Simulation summary

ternary skutterudite Ge3Ir2S3 in R-3 by r²SCAN => electron density of states mass 4.3 m_e, effective density of conduction states at 300 K 2.2e+20 per cm³, distance to the next conduction band 0.00 eV, hole mass 0.22 m_e, hole density of states mass 0.21 m_e, effective density of valence states at 300 K 2.4e+18 per cm³
V₂O₁₁Se₃ in P2₁/c, monoclinic by r²SCAN => electron density of states mass 12 m_e, effective density of conduction states at 300 K 1e+21 per cm³, distance to the next conduction band 0.00 eV, hole mass 8.1 m_e, hole density of states mass 8.1 m_e, effective density of valence states at 300 K 5.8e+20 per cm³
9R-barium ruthenate in R3̄m, rhombohedral by r²SCAN => electron density of states mass 10 m_e, effective density of conduction states at 300 K 8e+20 per cm³, distance to the next conduction band of its spin 0.06 eV, hole mass 2.0 m_e, hole density of states mass 7.2 m_e, effective density of valence states at 300 K 4.9e+20 per cm³
K2V3O8 in P4bm by r2SCAN+U => electron density of states mass 8.7 m_e, effective density of conduction states at 300 K 6.5e+20 per cm³, distance to the next conduction band of its spin 0.00 eV, distance to the conduction bottom of the other spin 0.06 eV, hole mass 7.1 m_e, hole density of states mass 6.3 m_e
NaAlSe₂O₈ in C2/m, monoclinic by r²SCAN => electron density of states mass 0.59 m_e, effective density of conduction states at 300 K 1.1e+19 per cm³, distance to the next conduction band 1.07 eV, hole mass 2.2 m_e, hole density of states mass 3.3 m_e, effective density of valence states at 300 K 1.5e+20 per cm³
NaNbF6 in R-3 by r²SCAN => electron density of states mass 42 m_e, effective density of conduction states at 300 K 6.7e+21 per cm³, distance to the next conduction band 0.00 eV, hole mass 14 m_e, hole density of states mass 27 m_e, effective density of valence states at 300 K 3.4e+21 per cm³
Os₃CaBa₂O₁₂ in C2, monoclinic by r²SCAN => electron density of states mass 7.2 m_e, effective density of conduction states at 300 K 4.9e+20 per cm³, distance to the next conduction band of its spin 0.00 eV, hole mass 2.8 m_e, hole density of states mass 4.2 m_e, effective density of valence states at 300 K 2.2e+20 per cm³
TaGaBa₂O₆ in R3̄m, rhombohedral by r²SCAN => electron density of states mass 1.8 m_e, effective density of conduction states at 300 K 5.9e+19 per cm³, distance to the next conduction band 0.24 eV, hole mass 3.8 m_e, hole density of states mass 3.3 m_e, effective density of valence states at 300 K 1.5e+20 per cm³